Calculated properties

Calculations on a freestanding sheet of Li4OI2 [I4/mmm] (3 ML) with PBE+D3(BJ) yield a computed band gap of 4.3 eV.

With r2SCAN, we obtain for HfTi2VO8 [P-1] (remark: doubtful: it includes the strain energy of another functional's geometry) a formation energy of -3.2 eV/atom.

Calculations on a substitutional Ag impurity at the Ni site (AgNi) in YNi2Si2 [I4/mmm] (1 in every 10 substituted) with AM05 (remark: doubtful: it includes the strain energy of another functional's geometry) yield a substitution energy of 1.5 eV.

With PET-OMat-S (machine-learned potential), we obtain for GaScAl2N4 [Pm] (remark: doubtful: the cell and its end members may not have kept one structure) an energy of mixing from GaAl3N4 and GaSc3N4 in the Pm structure of 61.99 meV/atom.